DFT results

formula  case  functional  Pb partial atomic charge (IAO) [e]  IAO charge on the Cl ligand [e]  average H2O ligand charge (IAO) [e]  highest IAO charge on any H atom [e]
[PbCl(H2O)3]+ (solvent: water)  distorted seesaw, singlet  ωB97M-V/SMD//B3LYP-D4 with no outer waters  1.26  -0.62  0.12  0.431